{"compound": "bilayer of BiTeCl (Te-Bi-Cl from the bottom) sliding from AbC AcB to AbC BaC stacking", "system": "stacking order: bottom → top, anions: uppercase", "method": "LDA", "remark": "not checked against measurements", "lattice constant (fixed at the lone layer's) [Å]": 4.183, "change in the electrostatic potential step (vacuum above minus below) [mV]": 55.0, "switchable 2D polarization (half the magnitude of the change in the vertical dipole per area) [pC/m]": 0.243, "sliding barrier (out of AbC BaC stacking) [meV per unit cell]": 29.91, "sliding barrier per area (out of AbC BaC stacking) [meV/Å²]": 1.974, "sliding barrier (out of AbC AcB stacking) [meV per unit cell]": 16.32}
{"compound": "single quintuple layer of In2Se2Te in the α-In2Se3 type with Se-In-Te-In-Se atomic sheets from the bottom", "system": "relaxed from polar initial positions, fourfold metal on the lower side, sixfold on the upper", "method": "LDA", "remark": "not checked against measurements; another form is lower than the polar one", "lattice constant [Å]": 4.055}
{"compound": "5-layer stack of H-MoTe2 in AbA BcB CaC BcB CaC stacking", "system": "stacking order: bottom → top, anions: uppercase", "method": "optB86b-vdW", "remark": "not checked against measurements", "lattice constant (fixed at the lone layer's) [Å]": 3.518, "electrostatic potential step (vacuum above minus below) [mV]": -114.2, "out-of-plane 2D polarization (positive upward) [pC/m]": -1.011}
{"compound": "6-layer stack of WS2 in AbA BcB CaC AbA BcB AbA stacking", "system": "stacking order: bottom → top, anions: uppercase", "method": "LDA", "remark": "not checked against measurements", "lattice constant (fixed at the lone layer's) [Å]": 3.131, "electrostatic potential step (vacuum above minus below) [mV]": -236.3, "out-of-plane 2D polarization (positive upward) [pC/m]": -2.092}
{"compound": "a bilayer of WSSe (Se-W-S from the bottom) on WSSe (S-W-Se from the bottom) sliding from AbA BcB to AbA CaC stacking", "system": "under a vertical pressure of 4 GPa, sites lettered from the bottom, anions in capitals", "method": "optB86b-vdW", "remark": "not checked against measurements", "lattice constant (fixed at the lone layer's) [Å]": 3.232, "change in the electrostatic potential step (vacuum above minus below) [mV]": 156.1, "switchable 2D polarization (half the magnitude of the change in the vertical dipole per area) [pC/m]": 0.691, "2D elastic constant C11 of one layer [N/m]": 138.3, "2D elastic constant C12 of one layer [N/m]": 26.7}
{"compound": "a parallel bilayer of CdI2-type PbBr2 sliding from AbC AbC to AbC BcA stacking", "system": "sites lettered from the bottom, anions in capitals", "method": "rev-vdW-DF2", "remark": "not checked against measurements", "lattice constant (fixed at the lone layer's) [Å]": 4.374}
{"compound": "α-In2Se3-type In2Te3 monolayer", "system": "relaxed from polar initial positions, fourfold metal on the lower side, sixfold on the upper", "method": "r2SCAN+rVV10", "lattice constant [Å]": 4.327}
{"compound": "5-layer MoSe2 stacked AbA BcB CaC BcB CaC from bottom to top", "system": "stacking order: bottom → top, anions: uppercase", "method": "optB86b-vdW", "remark": "not checked against measurements", "lattice constant (fixed at the lone layer's) [Å]": 3.291, "electrostatic potential step (vacuum above minus below) [mV]": -105.0, "out-of-plane 2D polarization (positive upward) [pC/m]": -0.930}